half-Heusler NdNiBi
functional: r²SCAN+rVV10
remark: 4f moments left out
net spin moment: 0.0 μ_B/atom

MnFeGe2 [P21]
functional: DFT (r2SCAN)
net spin moment: 1.2 μ_B/atom

Y3GaO [Pnma]
functional: DFT (r2SCAN)
net spin moment: 0.4 μ_B/atom

Ca2La8Cr5Ti5O30 [P-1]
functional: r²SCAN+U
net spin moment: 0.0 μ_B/atom

CaAg4Al [Cmmm]
functional: revTPSS
net spin moment: 0.0 μ_B/atom

Nb2Te [P4/nmm]
functional: vdW-DF3-opt2
net spin moment: 0.0 μ_B/atom

Y4CdS2 [Cmcm]
functional: DFT (r2SCAN)
net spin moment: 0.0 μ_B/atom

TlScO2 [Pmmn]
functional: r²SCAN+rVV10
net spin moment: 0.0 μ_B/atom

1T-PdTe2
functional: r²SCAN+rVV10
net spin moment: 0.0 μ_B/atom

Fe6Ga [R-3m]
functional: r²SCAN+rVV10
net spin moment: 2.2 μ_B/atom

Ba3ZnNb2O9 [P-3m1]
functional: r²SCANh
net spin moment: 0.0 μ_B/atom

orthorhombic Pb2Sb2O7 [Ima2]
functional: r²SCANh
net spin moment: 0.0 μ_B/atom